Simulation summary

Q: What does SOGGA11 give for Ti$_8$Ir (space group No. 139) (pressure: 12 GPa)?
A: The volume per atom is 15.9 Å^3/atom.

Task: estimate the DFT (PBEsol) result for strontium peroxide (SrO$_2$) (space group No. 139) (uniaxially strained by +1% along [100]).
Answer: E(ε) − E(0) 0.605 meV/atom and uniaxial stress σ (positive in tension) 1.424 GPa

Task: estimate the DFT (PBEsol) result for Mo$_5$Ni$_4$ (space group No. 139) (uniaxially strained by -1% along [110]).
Answer: density of states within about 0.2 eV of the Fermi energy 0.875 states/eV per atom, E(ε) − E(0) 0.608 meV/atom and uniaxial stress σ (positive in tension) -1.562 GPa

Task: estimate the AM05 result for Ba$_4$Pd$_4$Li$_3$CdZn$_4$ (space group No. 160) (remark: doubtful: it includes the strain energy of another functional's geometry).
Answer: formation energy -0.34 eV/atom